Simulation summary

[r2SCAN+rVV10] C3Hf2Nb (P-3m1, #164), Ta dopant on a Hf site (Ta_Hf), 1 out of 8 (remark: doubtful: it includes the strain energy of another functional's geometry): substitution energy = 0.74 eV
[r2SCAN+SOC] Ga2La3Ni4 (C2/m, #12), Cd dopant on a Ga site (Cd_Ga), 1 out of 6: substitution energy = 1.10 eV
[r2SCAN+SOC] A15 GeMo3, Re dopant on a Ge site (Re_Ge), 1 out of 8 (remark: doubtful: it includes the strain energy of another functional's geometry): substitution energy = 1.31 eV
[HSE] CaF2 (Fm-3m, #225), Ni dopant on a Ca site (Ni_Ca), 1 out of 8 (remark: doubtful: it includes the strain energy of another functional's geometry): substitution energy = 6.51 eV
[HSE] Ir2Pt (P-3m1, #164), Ag dopant on a Pt site (Ag_Pt), 1 out of 9: substitution energy = 0.84 eV
[r2SCAN+SOC] Sr8Sb5Te (I-4), Ca substituting for Sr (site 1 of 2), 1 in 16 (remark: doubtful: it includes the strain energy of another functional's geometry): substitution energy = 0.21 eV
[PET-OMat-S+D3(BJ) (machine-learned potential)] Zn2SiO4 (I-42d), Te substituting for Si, 1 in 4: substitution energy = 6.66 eV
[GGA-PBEsol] Au3GeSn4Sr2 (C222, #21), Cu dopant on an Au site (Cu_Au) (5-fold site), 1 out of 9: substitution energy = 0.55 eV
[HSE] Pt5Al3 (Pbam), Tl substituting for Al (next to 2 Al and 10 Pt), 1 in 12: substitution energy = 2.80 eV
[SevenNet-l3i5 (machine-learned potential)] Al2Ti (Cmmm, #65), Ag dopant on an Al site (Ag_Al) (site 1 of 3), 1 out of 24: substitution energy = 0.65 eV
[rVV10] rhombohedral Bi2Se3 (R-3m), Sc substituting for Bi, 1 in 14: substitution energy = -3.01 eV
[GGA-PBEsol] O4Pb3 (P4_2/mbc, #135), Ge dopant on a Pb site (Ge_Pb) (6-fold site), 1 out of 12: substitution energy = -2.22 eV
[r2SCAN+rVV10] inverse spinel Fe2NiO4 (Imma, #74), Cu dopant on a Ni site (Cu_Ni), 1 out of 4 (remark: doubtful: it includes the strain energy of another functional's geometry): substitution energy = 1.10 eV
[r²SCAN] Ga4IrRh2Sr (R-3m, #166), Ba dopant on a Sr site (Ba_Sr), 1 out of 4: substitution energy = 0.21 eV
[PET-OMAD-S (machine-learned potential)] ordered Ga3.5Al0.5N3P (P3m1, #156), S dopant on a P site (S_P) (next to 1 Al and 3 Ga), 1 out of 8: substitution energy = -0.93 eV
[GGA-PBEsol] CrRh (P4/mmm, #123), Co dopant on a Rh site (Co_Rh), 1 out of 16: substitution energy = 0.22 eV
[r²SCAN] cinnabar-type HgSe (P3_221, #154), Pt dopant on a Hg site (Pt_Hg), 1 out of 12 (remark: doubtful: it includes the strain energy of another functional's geometry): substitution energy = 0.89 eV
[LDA] Se2Te3Y6 (C2/m, #12), P dopant on a Se site (P_Se), 1 out of 6 (remark: doubtful: it includes the strain energy of another functional's geometry): substitution energy = 0.10 eV
[HSE] CaIr4Si4Zr (P4/mmm, #123), Pt dopant on an Ir site (Pt_Ir), 1 out of 12 (remark: doubtful: it includes the strain energy of another functional's geometry): substitution energy = 0.18 eV
[HSE] Ge2Ta (P3_212, #153), Bi dopant on a Ge site (Bi_Ge), 1 out of 18: substitution energy = 2.14 eV
[TM] ordered Ta2.5Nb0.5Rh (P-4m2, #115), Ti dopant on a Nb site (Ti_Nb), 1 out of 4 (remark: doubtful: it includes the strain energy of another functional's geometry): substitution energy = -0.29 eV
[PET-OMat-S (machine-learned potential)] AgAuIn (P3m1, #156), Zn dopant on an In site (Zn_In) (site 4 of 4), 1 out of 16: substitution energy = -0.08 eV
[GGA-PBEsol] B4HfTa (P6/mmm, #191), Zr dopant on a Hf site (Zr_Hf), 1 out of 4: substitution energy = -0.05 eV
[GAM] Pd3S8 (R-3, #148), N dopant on a S site (N_S) (4-fold site), 1 out of 24 (remark: doubtful: it includes the strain energy of another functional's geometry): substitution energy = 1.60 eV
[r²SCAN] AlCu2Ti (Fm-3m, #225), Cr dopant on a Ti site (Cr_Ti), 1 out of 8: substitution energy = 1.26 eV
[HSE] AuSc (Pm-3m, #221), Cd dopant on a Sc site (Cd_Sc), 1 out of 16: substitution energy = 0.84 eV
[r2SCAN+D3(BJ)-ATM] In2Ga6As5Sb3 (P3m1), Se substituting for Sb (next to 1 Ga and 3 In), 1 in 9: substitution energy = -0.83 eV
[r2SCAN+rVV10] SiZr2 (I4/mcm, #140), Ba dopant on a Zr site (Ba_Zr), 1 out of 16: substitution energy = 4.13 eV
[r2SCAN+D3(BJ)] Sn6SiO8 (I-4m2), Zn substituting for Sn, 1 in 12: substitution energy = 0.58 eV
[PET-MAD-S 1.6 (machine-learned potential)] Ta2Zr (P6_3/mmc, #194), W dopant on a Ta site (W_Ta) (6-fold site), 1 out of 24: substitution energy = -0.07 eV
[mBEEF] AlGa2In3Sb6 (P-4m2, #115), B dopant on a Ga site (B_Ga), 1 out of 4 (remark: doubtful: it includes the strain energy of another functional's geometry): substitution energy = 2.09 eV
[r²SCAN] wurtzite-stannite Ag2HgSe4Sn, Mo dopant on an Ag site (Mo_Ag), 1 out of 8 (remark: doubtful): substitution energy = 1.52 eV